DFT results

gaseous Re(HCOO)Cl4 | PBE0-D3(BJ)//ωB97X-D3(BJ) (remark: the singlet is spin-contaminated, so the true gap may be twice this; strong spin-orbit coupling is left out) | energy of the singlet relative to the triplet 28.6 kJ/mol
gaseous NiH(Me-amd), Me-amd: N,N'-dimethylacetamidinate | r2SCAN-D4//ωB97X-D3(BJ) (remark: the singlet is spin-contaminated, so the true gap may be twice this) | energy of the singlet relative to the triplet 21.7 kJ/mol